With binary-encounter-Bethe (BEB) theory on Hartree-Fock orbitals with an ωB97M-V threshold, we obtain for gaseous IrOF (name: fluorooxoiridium) (remark: not checked against measurements; Hartree-Fock's electronic state may differ from DFT's) a total electron-impact ionization cross section at 100 eV of 6.72 Å², a total electron-impact ionization cross section at 200 eV of 5.88 Å², a total electron-impact ionization cross section at 500 eV of 3.75 Å² and a total electron-impact ionization cross section at 1000 eV of 2.36 Å². With binary-encounter-Bethe (BEB) theory on Hartree-Fock orbitals with an ωB97M-V threshold, we obtain for gaseous BBr3(CO) (name: tribromo(carbonyl)boron) (remark: not checked against measurements) a total electron-impact ionization cross section at 100 eV of 14.8 Å², a total electron-impact ionization cross section at 200 eV of 11.4 Å², a total electron-impact ionization cross section at 500 eV of 6.53 Å² and a total electron-impact ionization cross section at 1000 eV of 3.92 Å².